Computed values

nitrogen substituting for oxygen in amorphous indium zinc oxide with In:Zn = 1:3, O site originally coordinated by three Zn at 1.98, 2.03 and 2.04 Å and one In at 2.06 Å by hybrid DFT (HSE06) (remark: a learned potential made the glass; not checked against measurements, and a related check on crystals missed; one site in one model) => transition level ε(1+/1-) measured from the VBM 1.41 eV
asymmetric 41.0° grain boundary (1 -11 7)/(3 -3 1) (Σ57) in fcc Rh by PBEsol + Landauer transport (remark: the same calculation in r2SCAN missed its lab check) => Sharvin-corrected specific resistance 0.444 fΩ m², average reflection probability R for electrons incident from the (1 1̄1 7) grain 51.2 %, average reflection probability R for electrons incident from the (3 3̄ 1) grain 49.8 %, G/A (Landauer) 1.137 ×10¹⁵ S/m²
H₃NiZr [Cmcm], r2SCAN cell and atomic positions, with b > c > a by hybrid DFT (HSE06) => ballistic-limit conductance per cross-sectional area, current crossing the (111) plane 0.553 ×10¹⁵ S/m²
clean TiN(100) vs. a-SiO₂ with 4.1 OH/nm², initial uptake of (1-ethyl-1,4-cyclohexadiene)(ethylbenzene)ruthenium after the inhibitor aniline (100 Pa; a layer with a one-molecule gap in each cell wherever it stays), at 10 Pa precursor by transition-state theory on optB88-vdW//r2SCAN+rVV10 (no better than guessing on published processes) (remark: r2SCAN+rVV10 missed its lab check on sticking probabilities; first steps on ideal surfaces, not a film's selectivity; one patch of a glass that a learned potential made; the limits are for a further step that takes 1 s or no time; the reference surface relaxed to a lower form; the slab has a lower form; this approach missed its lab check on selectivity; uptake on SiO2 is rough; uptake on TiN(100) is rough) => lower bound on log₁₀(r_TiN(100)/r_SiO₂) at 250 °C -18.8, lower bound on log₁₀(r_TiN(100)/r_SiO₂) at 350 °C -16.6, upper end of the estimated range of log10 of the TiN(100)-to-SiO₂ uptake rate ratio at 250 °C -14.2, upper end of the estimated range of log10 of the TiN(100)-to-SiO₂ uptake rate ratio at 350 °C -10.7
gaseous i-C4H10, name: isobutane by r2SCAN-D4//ωB97X-D3(BJ) (remark: this method's mean absolute error is over its lab check's limit) => VIE 10.92 eV
rutile TiO2 with 2 Al for Ti and 1 O vacancy in 8 formula units, lowest arrangement found, (110) film clamped to the lattice of MoO2, space group P1, the ideal rutile cell's axes a ≤ b by r2SCAN+rVV10 (remark: not checked against measurements) => lattice constant a 4.717 Å, b-axis lattice constant 4.718 Å, c-axis length 2.781 Å, V/f.u. 30.93 Å^3, maximum lattice angle deviation from 90° 1.4 degrees
hydrogenation of hfac* by HCOOH* to hfacH* and HCOO* on Ru(0001), Hhfac: hexafluoroacetylacetone (enol), hfac: hexafluoroacetylacetonate by harmonic transition-state theory on optB88-vdW//rev-vdW-DF2 (remark: the same calculation in rev-vdW-DF2 missed its lab check on barriers; a lower minimum lies just before the saddle) => log10 of the site-normalized forward rate constant in s⁻¹ at unit coverages, 200 °C 12.4, log10 of the site-normalized forward rate constant in s⁻¹ at unit coverages, 300 °C 12.4, log10 of the site-normalized forward rate constant in s⁻¹ at unit coverages, 400 °C 12.4
amorphous indium gallium zinc oxide (In:Ga:Zn = 2:1:2 in atomic ratio) with interstitial hydrogen, 161-atom supercell, sample 6 by r2SCAN + transition-state theory (remark: a learned potential made the glass; the activation energy is too high, to judge by measurements) => common logarithm of the defect's diffusion coefficient in cm² s⁻¹, charge state +1, 100 °C -19.1, common logarithm of the defect's diffusion coefficient in cm² s⁻¹, charge state +1, 200 °C -15.4, common logarithm of the defect's diffusion coefficient in cm² s⁻¹, charge state +1, 300 °C -12.9, common logarithm of the defect's diffusion coefficient in cm² s⁻¹, charge state +1, 400 °C -11.2